Computed values

According to r2SCAN, Fe6C3N2 in R-3m has a density of states within about 0.4 eV of the Fermi level of 0.827 states/eV per atom.
According to rev-vdW-DF2, NbGeC2 in P3m1 (+2% biaxial strain in the (0001) plane) has a density of states within about 0.4 eV of the Fermi level of 0.327 states/eV per atom.
According to AM05, La4Cu4As3P in Imm2 (at 6 GPa) has a density of states within about 0.4 eV of the Fermi level of 0.612 states/eV per atom.
At the BEEF-vdW level, ScB12 in Fm-3m (at 6 GPa) shows a density of states within about 0.4 eV of the Fermi level of 0.080 states/eV per atom.
According to rSCAN, Mg3MoN3 in Cmcm (under biaxial strain of -0.8% in the (001) plane) has a density of states within about 0.4 eV of the Fermi level of 0.083 states/eV per atom.
According to SCAN, Sn5Si10C in P3m1 has a density of states within about 0.4 eV of the Fermi level of 0.145 states/eV per atom.
At the r2SCAN-L level, Sn2Si4C5Ge in Pmm2 (P = 15 GPa) shows a density of states within about 0.4 eV of the Fermi level of 0.084 states/eV per atom.
According to LDA+SOC, 4Hb-tantalum disulfide in P63/mmc (under biaxial strain of +1% in the (0001) plane) has a density of states within about 0.4 eV of the Fermi level of 0.550 states/eV per atom.
According to LDA, Ni5Cu3In4 in P3m1 (P = 16 GPa) has a density of states within about 0.4 eV of the Fermi level of 0.501 states/eV per atom.
At the r2SCAN level, Mg2GdAg in I4/mmm (P = 1.5 GPa) shows a density of states within about 0.4 eV of the Fermi level of 0.428 states/eV per atom and a largest spin moment on one atom of 7.051 μB.
At the PBEsol level, Pd3PtNi6 in Pm (ordered, space group Pm, 18% unlike pairs) shows a density of states within about 0.4 eV of the Fermi level of 1.470 states/eV per atom, a spin polarisation near the Fermi level of -57.16 %, a largest spin moment on one atom of 0.789 μB and an energy relative to the Pm order with 54% unlike pairs of -10.39 meV/atom.
According to HSE06, Al3B3N4As2 in P3m1 has a density of states within about 0.4 eV of the Fermi level of 0.088 states/eV per atom.